First-principles data

| compound | system | method | remark | IR intensity per cell with the field normal to the surface [km/mol] |
|---|---|---|---|---|
| clean Si(111)-2×2 with adatoms | band of the scissor of PH2 bonded to Si (one mode per cell) at the reacting site after the step PH3(g) → PH2* + H* (at an adatom and the nearest rest atom (bare Si and bare Si)), 1.5 nm² cell | r2SCAN+rVV10 | not checked against measurements; this method's intensities are noisy on Si and Ge, and weak ones by twofold or more; the product may have lower forms | 1.7 |
| amorphous SiO2 with 4.1 OH per nm² | band of the bend of OH bonded to Si (the highest in wavenumber of 3 such; one mode per cell) at the reacting site before the step O-H* + SiMe3Cl → O-SiMe3* + HCl, 1.5 nm² cell | GGA-PBEsol | not checked against measurements; one small patch, and a learned potential made the glass | 20 |
| Ge(100)-(2×1) with coadsorbed OH and H (one pair per dimer, all OH along one edge of the dimer row) | band of the skeletal bend at Hf bonded to three N and O (mixed with the motion of the slab's own bonds; Hf-O stretch of O bonded to Ge and Hf; one mode per cell) at the reacting site after the step O-H* + Hf(NEtMe)4 → O-Hf(NEtMe)3* + HNEtMe, 1.3 nm² cell | r2SCAN+rVV10 | not checked against measurements; this method's intensities are noisy on Si and Ge, and weak ones by twofold or more; the product may have lower forms | 3.8 |
| β-Si3N4(0001) with 6.0 NH2 and 6.0 NH per nm² | band of the rock of CH3 bonded to N (mixed with the antisymmetric deformation of CH3 bonded to N; the highest in wavenumber of 4 such; one mode per cell) at the reacting site after the step N-H* + SiMe2(NMe2)2 → N-SiMe2(NMe2)* + HNMe2, 1.5 nm² cell | GGA-PBEsol | not checked against measurements; the product may have lower forms | 12 |